crystal & system & method & remark & result \\
\hline
diamond(001) (2×1), H-covered apart from the site & reaction H2O(g) → OH* + H* (dissociative adsorption) at the two atoms of one dimer (bare C and bare C), 1.01 nm² surface cell & ωB97M-V//r²SCAN+rVV10 & r2SCAN+rVV10 missed its lab check on barriers & activation barrier (from the adsorbed state) 1.00 eV; transition-state energy (relative to the separated reactants) 0.69 eV; reverse barrier 3.80 eV \\
otherwise H-covered Si(001) with a (2×1) reconstruction & reaction P(SiH3)3(g) → P(SiH3)2* + SiH3* (dissociative adsorption) at neighbouring atoms of two dimers in one row (bare Si and bare Si), 2.36 nm² surface cell & rev-vdW-DF2//r²SCAN+rVV10 & r2SCAN+rVV10 missed its lab check on barriers; a lower path may exist & activation barrier (from the adsorbed state) 0.13 eV; transition-state energy (relative to the separated reactants) -1.45 eV; reverse barrier 1.38 eV \\
non-crystalline GeSe & reaction Ge-Se + CH3OH → Ge-OCH3 + H-Se of one molecule with one Ge-Se bond, at one 2.58 Å bond picked as typical, with the attacked Ge bonded to 2 Se and 1 Ge, and the leaving Se to 3 Ge at angles of 92° and 93° to the bond & rev-vdW-DF2 on r²SCAN+rVV10 geometries & barely checked against measurements; a learned potential made the glass; other bonds change too; probably about 0.2 eV too low, to judge by coupled cluster on molecules & activation barrier (from the molecule's lowest state beside the bond) 1.78 eV \\
clean InP(110) & reaction Ga(C2H5)3(g) → Ga(C2H5)2* + C2H5* (dissociative adsorption; Ga(C2H5)2 goes to the P atom and C2H5 to the In atom) at two top atoms that face each other across a trough (bare In and bare P), 1.47 nm² cell & ωB97M-V//r²SCAN+rVV10 & r2SCAN+rVV10 missed its lab check on barriers & activation barrier (from the adsorbed state) 0.13 eV; transition-state energy (relative to the separated reactants) -1.39 eV; reverse barrier 0.09 eV; overall barrier (largest rise from any state to a later one) 0.13 eV \\
β-Ga₂O₃(010) slab with a fluorinated surface holding 11.6 F per nm² & ligand transfer F* + SiBr(CH3)3 → Br* + SiF(CH3)3, which hands Br to a top Ga atom (originally bonded to 3 F and 2 O), 1.37 nm² surface cell & ωB97M-V//r²SCAN+rVV10 & r2SCAN+rVV10 missed its lab check on barriers; the surface is metastable, as it has a lower form & activation barrier (from the adsorbed state) 0.50 eV; transition-state energy (relative to the separated reactants) -0.55 eV; reverse barrier (from the adsorbed products) 0.94 eV \\
clean GaSb(110) & reaction Ga(C2H5)3(g) → Ga(C2H5)2* + C2H5* (dissociative adsorption; Ga(C2H5)2 goes to the Sb atom and C2H5 to the Ga atom) at two bonded surface atoms (bare Ga and bare Sb), 1.58 nm² cell & RPBE//r²SCAN+rVV10 & r2SCAN+rVV10 missed its lab check on barriers & activation barrier (from the adsorbed state) 0.36 eV; transition-state energy (relative to the separated reactants) 0.61 eV; reverse barrier 0.56 eV; overall barrier (largest rise from any state to a later one) 0.61 eV \\
a-Si₃N₄ surface at coverages of 4.3 nm⁻² for NH₂ and 4.3 nm⁻² for NH & etch step (*N)2(*NH)Si(OH) + H2O(g) → (*N)(*NH)Si(OH)2 + *NH (H2O breaking the Si-N back bond (to *N), with a neighbouring group of the surface as the proton's relay), Si center, neighbors before reaction O (1.64 Å), N (1.71 Å), N (1.79 Å) and N (1.86 Å), scission of the 1.86 Å bond, 1.16 nm² cell & rev-vdW-DF2//r²SCAN+rVV10 & r2SCAN+rVV10 missed its lab check on barriers; a higher saddle may lie on the way; a lower path may exist; its edge-sharing tetrahedra may be unusually reactive; one patch of a glass that a learned potential made; one site of one small amorphous model; the surface is metastable, as it has a lower form & activation barrier (from the adsorbed state) 1.56 eV; transition-state energy (relative to the separated reactants) 0.91 eV; reverse barrier 2.54 eV \\
clean NiO(100) slab & etch step SF6(g) → 2 F (each on 1 Ni) + SF4 (on 1 Ni), where the SF4 is held only through its F, with no bond from its S to the surface (SF6 breaking its S-F bond), 1.38 nm² surface cell & RPBE//r²SCAN+rVV10 & not checked against measurements; a barrierless path may exist; a spin crossing wasn't calculated; a structure isn't fully relaxed; its electronic state is in doubt; no Hubbard U & activation barrier (from the adsorbed state) 0.17 eV; transition-state energy (relative to the separated reactants) 0.45 eV; reverse barrier 1.74 eV; overall barrier (largest rise from any state to a later one) 0.45 eV \\
non-crystalline ZnSnO₃ & reaction Zn-O + H2O → Zn-OH + H-O of one molecule with one Zn-O bond, at one 1.98 Å bond picked for a low product, with the attacked Zn bonded to 5 O, and the leaving O to 2 Zn and 2 Sn at angles of 94°, 102° and 108° to the bond & rev-vdW-DF2 on r²SCAN+rVV10 geometries & barely checked against measurements; a learned potential made the glass; other bonds change too; probably about 0.2 eV too low, to judge by coupled cluster on molecules; the search is unsure in glasses with a metal; includes the molecule's move from another atom, where it may react more easily; the attacked bond doesn't fully break & activation barrier (from the molecule's lowest state beside the bond) 1.49 eV \\
a-SiOCN (11 at.% H, Si₄₀O₄₀N₁₈C₁₀H₁₄ supercell) & reaction Si-N + H2S → Si-SH + H-N of one molecule with one Si-N bond, for the bond with the lowest-lying transition state identified & rev-vdW-DF2 on r²SCAN+rVV10 geometries & barely checked against measurements; the glass is a bond-switching model; probably about 0.2 eV too low, to judge by coupled cluster on molecules; the attacked bond doesn't fully break & activation barrier (from the molecule's lowest state beside the bond) 0.65 eV \\
fluorinated (111) facet of bixbyite In₂O₃ carrying 3.4 F per square nanometre & ligand transfer F* + Zn(CH3)2 → CH3* + ZnF(CH3), which hands CH3 to a top In atom (originally bonded to 3 O and 3 F), 1.78 nm² surface cell & HSE06-D3(BJ)//r²SCAN+rVV10 & r2SCAN+rVV10 missed its lab check on barriers; a higher saddle may lie on the way; the barrier may be largely the molecule's release from another site; the reagent may bind far more strongly at the surface's O & activation barrier (from the adsorbed state) 1.14 eV; overall barrier (largest rise from any state to a later one, desorption included) 1.71 eV \\
hydroxylated monoclinic HfO2(-111), with 2.3 terminal OH and 2.3 bridging OH per nm² & reaction O-H* + VCl4 → O-VCl3* + HCl (first ligand exchange), 1.31 nm² cell & r²SCAN+rVV10 & this method missed its lab check on barriers; a higher saddle may lie on the way; a lower path may exist; no saddle was found; other bonds change too & activation barrier (from the start of the path) 2.17 eV \\
α-cristobalite SiO₂(101) surface with 4.9 single silanols/nm² & etch step (*O)SiCl3 + HCl(g) → *OH + SiCl4(g) (HCl breaking the last Si-O back bond; once the site has reacted with 2 HCl), 1.63 nm² surface cell & HSE06-D3(BJ)//r²SCAN+rVV10 with a CCSD(T) cluster correction & r2SCAN+rVV10 missed its lab check on barriers & activation barrier (from the adsorbed state) 2.13 eV; transition-state energy (relative to the separated reactants) 1.64 eV; reverse barrier (from the adsorbed products) 1.43 eV \\
unpassivated GaN(101̄0) surface & reaction WF6 → WF5* + F* (dissociative adsorption), 0.99 nm² surface cell & HSE06-D3(BJ)//r²SCAN+rVV10 & r2SCAN+rVV10 missed its lab check on barriers; a higher saddle may lie on the way; the saddle covers only a later part of the step & activation barrier (from the adsorbed state) 0.16 eV; transition-state energy (relative to the separated reactants) -2.40 eV \\
H-Ge(111) surface with each top Ge atom singly terminated & etch step (*Ge)GeH2(OH) + HF(g) + H2O(g) → *GeH + GeH2F(OH)(g) + H2O(g) (HF breaking the last Ge-Ge back bond, with H2O as the proton's relay), 1.25 nm² surface cell & HSE06-D3(BJ)//r²SCAN+rVV10 & r2SCAN+rVV10 missed its lab check on barriers & activation barrier (from the adsorbed state) 1.70 eV; transition-state energy (relative to the separated reactants) 0.70 eV; reverse barrier (from the adsorbed products) 1.15 eV; overall barrier (largest rise from any state to a later one, desorption included) 1.70 eV \\
adsorbate-free amorphous InGaZnO₄ & etch step COF2(g) → COF (on 1 Ga and 1 O) + F (on 2 Zn), with the surface's O-Ga and In-O formed (COF2 breaking its C-F bond), 1.16 nm² surface cell & HSE06-D3(BJ)//r²SCAN+rVV10 & not checked against measurements; a higher saddle may lie on the way; one patch of a glass that a learned potential made; the path starts from an adduct; the saddle covers only a later part of the step & activation barrier (from the adsorbed state) 0.31 eV; transition-state energy (relative to the separated reactants) -0.96 eV; overall barrier (largest rise from any state to a later one) 0.31 eV \\
H-covered InN(0001)-2×2 with N adatoms & reaction SiH4(g) + H* → SiH3* + H2(g) (exchange with a surface group; the molecule's Si atom gives one of its own H atoms to the leaving group, and takes the surface's) at a surface N adatom, 1.30 nm² cell & HSE06-D3(BJ)//r²SCAN+rVV10 & not checked against measurements; a higher saddle may lie on the way & activation barrier (from an intermediate) 3.79 eV; transition-state energy (relative to the separated reactants) 2.12 eV; reverse barrier (from the adsorbed products) 2.70 eV \\
AlN(0001)-(2×2):H with N adatoms & reaction H(g) + H* → H2(g) (abstraction by a radical) at a surface N adatom, 1.00 nm² surface cell & RPBE//r²SCAN+rVV10 & r2SCAN+rVV10 missed its lab check on barriers & activation barrier (from the adsorbed state) 0.43 eV; transition-state energy (relative to the separated reactants) 0.46 eV; reverse barrier (from the adsorbed products) 0.13 eV; overall barrier (largest rise from any state to a later one, desorption included) 0.46 eV \\
bare zinc-blende ZnS(110) & etch step COF2(g) → COF (on 1 S) + F (on 1 Zn) (COF2 breaking its C-F bond), 1.22 nm² cell & rev-vdW-DF2//r²SCAN+rVV10 & not checked against measurements; a lower path may exist & activation barrier (from the adsorbed state) 0.92 eV; transition-state energy (relative to the separated reactants) 0.51 eV; reverse barrier 0.50 eV; overall barrier (largest rise from any state to a later one) 0.92 eV \\
unpassivated TiN(100) surface & reaction InMe3 → InMe2* + Me* (dissociative adsorption), 1.16 nm² surface cell & rev-vdW-DF2//r²SCAN+rVV10 & r2SCAN+rVV10 missed its lab check on barriers; a structure isn't fully relaxed & activation barrier (from the adsorbed state) 0.63 eV; transition-state energy (relative to the separated reactants) -0.50 eV; reverse barrier 0.06 eV; overall barrier (largest rise from any state to a later one) 0.63 eV \\
clean GaN(101̄0) with one Si atom substituted at the nearest same-type surface site not bonded to the reaction site & reaction Ga(CH3)3(g) → Ga(CH3)2* + CH3* (dissociative adsorption; Ga(CH3)2 goes to the N atom and CH3 to the Ga atom) at two bonded surface atoms (bare Ga and bare N), 1.32 nm² surface cell & r²SCAN+rVV10 & this method missed its lab check on barriers; no saddle was found & activation barrier (from the start of the path) 0.00 eV \\
amorphous CaMgSi2O6 & reaction Mg-O + NH3 → Mg-NH2 + H-O of one molecule with one Mg-O bond, at one 2.19 Å bond picked as typical, with the attacked Mg bonded to 6 O, and the leaving O to 1 Si, 2 Mg and 1 Ca at angles of 93°, 113° and 138° to the bond & r²SCAN on r²SCAN+rVV10 geometries & barely checked against measurements; a learned potential made the glass; other bonds change too; probably about 0.2 eV too low, to judge by coupled cluster on molecules; the search is unsure in glasses with a metal; includes the molecule's move from another atom, where it may react more easily & activation barrier (from the molecule's lowest state beside the bond) 1.94 eV \\
clean GaP(110) slab & etch step CCl4(g) → CCl3 (near the surface, with no covalent bond to it) + Cl (on 1 Ga) (CCl4 breaking its C-Cl bond), 1.25 nm² surface cell & RPBE//r²SCAN+rVV10 & not checked against measurements & activation barrier (from the adsorbed state) 0.62 eV; transition-state energy (relative to the separated reactants) 0.90 eV; reverse barrier 0.15 eV; overall barrier (largest rise from any state to a later one) 0.90 eV \\
Si0.5Ge0.5(100)-(2×1), with one H on each dimer atom & etch step (*Ge)(*Si)(*SiH)Ge(OH) + H2O(g) + H2O(g) → (*Si)(*SiH)Ge(OH)2 + *GeH + H2O(g) (H2O breaking the Ge-Ge back bond, with a second H2O as the proton's relay), at the Ge that starts bonded to O at 1.81, Si at 2.40, Si at 2.47 and Ge at 2.45 Å, whose 2.45 Å bond breaks, 1.22 nm² cell & rev-vdW-DF2//r²SCAN+rVV10 & r2SCAN+rVV10 missed its lab check on barriers; one random arrangement of the alloy & activation barrier (from the adsorbed state) 1.93 eV; transition-state energy (relative to the separated reactants) 1.02 eV; reverse barrier (from the adsorbed products) 0.89 eV \\
non-crystalline Ta₂O₅ with 4.7 surface OH per nm² & reaction O-H* + O-AlMeCl* → (O)2AlCl* + CH4 (later ligand exchange; following O-H* + AlMe2Cl → O-AlMeCl* + CH4; the grafted Al is bonded to one O and two OH of the surface), 1.27 nm² surface cell & HSE06-D3(BJ)//r²SCAN+rVV10 & r2SCAN+rVV10 missed its lab check on barriers; one patch of a glass that a learned potential made & activation barrier 0.80 eV; reverse barrier (from the adsorbed products) 1.24 eV \\
bare Ru(0001) surface & reaction Pt(MeCp)Me3 → Pt(MeCp)Me2* + Me* (dissociative adsorption), 1.01 nm² surface cell & rev-vdW-DF2//r²SCAN+rVV10 & r2SCAN+rVV10 missed its lab check on barriers; a barrierless path may exist; a higher saddle may lie on the way; a lower path may exist; the path was followed in a higher electronic state & activation barrier (from the adsorbed state) 0.81 eV; overall barrier (largest rise from any state to a later one) 0.81 eV \\
otherwise clean GaAs(110) & reaction AsH2C(CH3)3(g) + CH3* → AsHC(CH3)3* + CH4(g) (exchange with a surface group; the molecule's H atom bonds to the surface group's C atom, and the rest of the molecule stays on the surface) at a surface Ga atom, a neighbouring As bears H, 1.35 nm² cell & r²SCAN+rVV10 & not checked against measurements & activation barrier (from the adsorbed state) 1.21 eV; transition-state energy (relative to the separated reactants) 0.11 eV; reverse barrier (from the adsorbed products) 1.22 eV \\
hydroxyl-terminated hexagonal La₂O₃(0001) with a surface OH density of 10.0 nm⁻² & reaction OH* + aniline → NHPh* + H2O (surface group's replacement), 1.20 nm² surface cell & ωB97M-V//r²SCAN+rVV10 & not checked against measurements; a higher saddle may lie on the way; a more strongly bound state lies off this path; the barrier may be largely the molecule's release from another site; the product isn't quite the equation's; the saddle covers only part of the step; the saddle may be that of another motion & activation barrier (from the adsorbed state) 1.09 eV; overall barrier (largest rise from any state to a later one, desorption included) 1.67 eV \\
amorphous hydrogenated silicon with 10 at.% hydrogen content (simulated as H₁₂Si₁₀₈) & reaction Si-H + H2S → Si-SH + H2 of one molecule with one Si-H bond, single bond picked as typical, 1.49 Å, attacked Si with H/Si neighbour counts 1/3, leaving H with 1 Si neighbours & r²SCAN on r²SCAN+rVV10 geometries & barely checked against measurements; a learned potential made the glass; other bonds change too; probably about 0.2 eV too low, to judge by coupled cluster on molecules; includes the molecule's move from another atom, where it may react more easily & activation barrier (from the molecule's lowest state beside the bond) 0.55 eV \\
clean InSb (110) & reaction Zn(C2H5)2(g) → ZnC2H5* + C2H5* (dissociative adsorption; ZnC2H5 goes to the Sb atom and C2H5 to the In atom) at two bonded surface atoms (bare In and bare Sb), 1.80 nm² surface cell & ωB97M-V//r²SCAN+rVV10 & r2SCAN+rVV10 missed its lab check on barriers & activation barrier (from the adsorbed state) 0.56 eV; transition-state energy (relative to the separated reactants) -0.42 eV; reverse barrier 0.72 eV; overall barrier (largest rise from any state to a later one) 0.56 eV \\
hydroxylated anatase TiO2(001), with 4.7 terminal OH per nm² & reaction OH* + MeOH → OMe* + H2O (surface group's replacement), 1.28 nm² cell & RPBE//r²SCAN+rVV10 & not checked against measurements & activation barrier (from the adsorbed state) 0.99 eV; transition-state energy (relative to the separated reactants) 0.64 eV; reverse barrier (from the adsorbed products) 0.23 eV; overall barrier (largest rise from any state to a later one, desorption included) 0.99 eV \\
β-ZrF4(100) with one added ZrF4 unit & ligand transfer F* + SiCl4 → Cl* + SiFCl3, which hands Cl to the added Zr atom (originally bonded to 6 F; already with 2 Cl in place of as many F), 1.54 nm² cell & rev-vdW-DF2//r²SCAN+rVV10 & r2SCAN+rVV10 missed its lab check on barriers & activation barrier (from the adsorbed state) 0.82 eV; transition-state energy (relative to the separated reactants) 0.44 eV; reverse barrier (from the adsorbed products) 0.36 eV \\